Calculated properties

DD-r²SCANH predicts that Ga4AlSb5 (I-4m2) has a theoretical bandgap of 0.91 eV. Experiment gives Al0.2Ga0.8Sb (alloy, F-43m) a band gap of 0.94 eV (300 K, cast ingot, p-type 8.6e17 to 2.8e18 cm-3, optical).